tetragonal Ge2Nb3 (111) (space group #127) was studied in r2SCAN meta-GGA, where its surface energy equals 1.86 J/m².
Within HSE06 hybrid DFT, orthorhombic Ba5Ga4Se10 (space group #42) is found to have a theoretical least direct gap of 2.87 eV and a theoretical band gap with spin-orbit coupling of 2.84 eV.
orthorhombic Ga3Ti2Zn (space group #65) was studied in r2SCAN meta-GGA, where its volume equals 15.2 Å³ per atom.
NdCoGa (space group Pnma) was studied in r2SCAN meta-GGA, where its formation energy equals -0.39 eV per atom.
tetragonal La3N6V2 (space group #139) was studied in r2SCAN meta-GGA, where its shear modulus equals 87 GPa and its Young's modulus equals 222 GPa.
Within r2SCAN meta-GGA, orthorhombic AlCo3Mn2 (space group #65) is found to have a magnetic moment of 1.35 μB per atom.
inverse trirutile Cr2O6W (space group #136) (u: Cr 3) was studied in r2SCAN+U with 3 eV on Cr, where its overpotential of oxygen evolution equals 0.51 V, its free energy of the step from OH to O equals 1.74 eV and its free energy of adsorbed OH equals 1.49 eV.
orthorhombic CaCrInSe4 (space group #74) was studied in r2SCAN meta-GGA, where its volume equals 26.3 Å³ per atom.
(H3O)4PtHfF12 (space group P-1) was studied in HSE06 hybrid DFT, where its theoretical band gap equals 5.00 eV.
monoclinic CuPt2S4 (space group #10) (temperature: 300) was studied in Boltzmann equation in r2SCAN, where its mean lattice thermal conductivity at 300 K by the Boltzmann equation in r2SCAN equals 10.20 W/(m K), its lattice thermal conductivity in its worst direction at 300 K by the Boltzmann equation in r2SCAN equals 8.04 W/(m K), its ratio of the best direction's lattice thermal conductivity to the worst's at 300 K by the Boltzmann equation in r2SCAN equals 1.46, its mean width of the phonons, as a share of their frequency, at 300 K by the Boltzmann equation in r2SCAN equals 1.10 % and its share of the lattice thermal conductivity that is tunnelling between modes at 300 K by the Boltzmann equation in r2SCAN equals 2.00 %.
Within r2SCAN+rVV10, hexagonal Mn3N (space group #182) is found to have a shear modulus of 81 GPa and a Young's modulus of 190 GPa.
Within r2SCAN+rVV10, tetragonal As4CdGe2Zn (102) (space group #82) is found to have a surface energy of 0.79 J/m².